First-principles data

- Co3Ni(110) (#123), 3.4 Å film: DFT-PBEsol specific surface energy 2.79 J/m2
- NiAs-type ZrTe (P63/mmc): DFT (LDA) density of electronic states g(E) within roughly 0.4 eV on either side of the Fermi level 0.422 states/eV per atom